DFT results

With DFT (PBEsol), we obtain for Cu₂In₂S₃Se (space group C2, No. 5) a VRH shear modulus G of 25.47 GPa, a Hill Young's modulus E_H of 68.39 GPa, a Poisson's ratio (Hill) of 0.343, a polycrystalline longitudinal sound velocity of 4.555 km s⁻¹, a shear sound speed (polycrystalline) of 2.228 km s⁻¹ and a Debye temperature (elastic) of 267.9 K.
With DFT-LDA, we obtain for kesterite-type Cu₂ZnGeTe₄ ((001)-plane biaxial strain: +1.6%) an average volume per atom of 26.6 Å3/atom.
Calculations on Cd₆S₄SeTe (space group P3m1, No. 156) with HSEsol yield a calculated min. direct gap of 0.522 eV.
With r2SCAN meta-GGA, we obtain for Nb3Ru6Co2Ni (space group Pmm2) (at 12 GPa) a mean density of states in a window of roughly ±0.4 eV centred on E_F of 0.893 states/eV per atom.
Experimentally, WC (P-6m2) has a formation enthalpy of -0.1973 eV/atom (298 K). With DFT (PBEsol), we obtain for WC (tungsten carbide) (space group P6₃mc, No. 186) an enthalpy of formation of 0.48 eV atom⁻¹.
With PET-OMAD-S (machine-learned potential), we obtain for CsMgBi (space group P4/nmm, No. 129) an elastic stiffness coefficient c44 of 7.61 GPa, a Poisson's ratio (Hill) of 0.229, a polycrystalline longitudinal sound velocity of 2.357 km s⁻¹, a shear sound speed (polycrystalline) of 1.397 km s⁻¹ and a Debye temperature (elastic) of 137.9 K.
Calculations on CdHgSSe (space group R3m) (-1% uniaxial strain along [0001]) with MACE-MPA-0 (machine-learned potential) yield a wavenumber of the lowest-lying optical phonon at the Brillouin zone centre (negative if imaginary) of 25.59 cm-1.
In experiments on Si0.5Ge0.5 (alloy, amorphous), the optical gap is 1.43 eV (film, hydrogenated a-Si,Ge:H, about 50 at.% Ge, magnetron sputtered, Tauc plot). Calculations on ordered Si₀.₅Ge₀.₅ (space group Pnma, No. 62) (+1% [010] uniaxial strain) with PBE0 yield a calculated energy gap of 1.46 eV.
Calculations on perovskite KMgF3 (space group Pm-3m) (+1.5% uniaxial strain along [110]) with DFT (PBE) yield a calculated energy gap of 7.25 eV.
With DFT (PBEsol), we obtain for NaZrAl4 (space group Pm) a mass per unit volume of 3.241 g/cm³, an average nearest-neighbor distance of 2.824 Å, a unit cell dimension a of 5.112 Å, a b-axis lattice constant of 2.970 Å, a unit-cell parameter c of 7.694 Å and a lattice parameter β (conventional cell) of 103.0 degrees.
Calculations on hcp Ru (space group P63/mmc) (+3.38% shear strain between [0001] and [1-100]) with DFT (PBEsol) yield a wavenumber of the lowest-lying optical phonon at the Brillouin zone centre (negative if imaginary) of 196.9 cm-1.
With PBE0@PBE, we obtain for NaNbSe₂ (space group P6₃/mmc, No. 194) ((0001)-plane biaxial strain: +1.2%) a calculated energy gap of 1.48 eV.
With revPBE, we obtain for Zr₂PtCu (space group P4/mmm, No. 123) a mean density of states in a window of roughly ±0.2 eV centred on E_F of 0.905 states/eV per atom and a Fermi velocity averaged over the Fermi surface of 3.727 10⁵ m/s.
With MACE-MPA-0 (machine-learned potential), we obtain for InGa5N4As2 (space group Cm) (-1.5% uniaxial strain along [010]) an average volume per atom of 15.7 Å3/atom.
With DFT (PBE), we obtain for Mo3Fe3Ge2 (space group Pmmm) (-4.5% uniaxial strain along [100]) a unit cell dimension a of 3.189 Å, a b-axis lattice constant of 4.146 Å, a unit-cell parameter c of 8.319 Å, a mass per unit volume of 9.066 g/cm³, an average nearest-neighbor distance of 2.589 Å and a shortest bond length from Mo to its first coordination sphere of 2.577 Å.
Calculations on VSnS₃Se (space group P3m1, No. 156) (-3.6% [11̄00] uniaxial strain) with DFT-LDA yield a calculated energy gap of 0.00 eV.